First-principles data

Calculations on cubic Y3InN (yttrium indium nitride) in Pm-3m with PBEsol yield an intrinsic (phonon-limited) resistivity along the easy transport direction at room temperature of 22.59 μΩ-cm, a ratio of the resistivity along the least conductive direction to that along the most conductive of 1.00, a phonon-limited electrical resistivity at 77 K from the Ziman formula of 2.87 μΩ-cm, a phonon-limited TCR at room temperature of 0.39 % per K, a Drude scattering time τ at room temperature of 21.8 fs and a ħω_p (PBEsol) of 3.15 eV.
With rev-vdW-DF2, we obtain for monoclinic TlIBrF in P21/m a D_calc of 5.77 g/cm3 and an energy above the convex hull of competing phases of 32 meV atom⁻¹.
Calculations on cubic MgPd6SnB (magnesium palladium tin boride) in F-43m with r2SCAN yield a magnetization M of 0.0 Bohr magnetons per atom.
With r2SCAN, we obtain for monoclinic intermetallic Li7Sn3 in P21/m a solar absorptance of a flat surface of 52 %, a plasmonic quality factor −ε_1/ε_2 at 800 nm of 0.00, a power reflection coefficient at 800 nm of 45 %, a T_vis (daylight, 10 nm thick film) of 30 %, a polarization contrast in reflectance at 800 nm of 27 points and a middle principal plasma frequency normalised by the highest of 0.92.
Calculations on trigonal Ag5HgSbO6 in P-31c with r2SCAN+rVV10 yield a plasmonic quality factor −ε_1/ε_2 at 633 nm of 0.00, a power reflection coefficient at 633 nm of 24 %, a T_vis (daylight, 10 nm thick film) of 67 % and a polarization contrast in reflectance at 633 nm of 2 points.
Calculations on Zn2NBr in Pna21 with r2SCAN+rVV10 yield an atomic volume of 18 Å^3/atom.
With HSE06+D3, we obtain for double perovskite Ba2ScTaO6 in Fm-3m a formation enthalpy of -3.4 eV atom⁻¹.
With r2SCAN+rVV10, we obtain for monoclinic CsInBr3 (cesium indium bromide) in P21/c an atomic volume of 40 Å^3/atom.
Calculations on tetragonal intermetallic La2Pd2Pb in P4/mbm with r2SCAN yield a formation enthalpy of -0.9 eV atom⁻¹.
With r2SCAN, we obtain for hexagonal intermetallic Ac3Ir in P-6m2 an atomic volume of 39 Å^3/atom.
Calculations on orthorhombic CaPb2F6 (calcium lead fluoride) in Immm with r2SCAN yield a formation enthalpy of -3.1 eV atom⁻¹.
With r2SCAN+rVV10, we obtain for rhombohedral rubidium germanium iodide (remark: without LO-TO splitting) a top zone-centre optical mode of 131 cm^-1.